With transition-state theory on optB88-vdW//r²SCAN+rVV10 (no better than guessing on published processes), we obtain for the initial uptake of HfI4 after the inhibitor 3-hexyne (100 Pa; a layer with a one-molecule gap in each cell wherever it stays) on bare W(110) as against amorphous SiO$_{2}$ with 4.1 × 10¹⁴ OH/cm² (P$_{prec}$ = 10 Pa) (remark: r2SCAN+rVV10 missed its lab check on sticking probabilities; first steps on ideal surfaces, not a film's selectivity; one patch of a glass that a learned potential made; the reference surface relaxed to a lower form; the slab has a lower form; this approach missed its lab check on selectivity; uptake on W(110) may be too high) a lg of the substrate-to-substrate uptake rate ratio, W(110) divided by SiO$_{2}$, T = 150 °C of 0.0 and a lg of the substrate-to-substrate uptake rate ratio, W(110) divided by SiO$_{2}$, T = 250 °C of -0.5.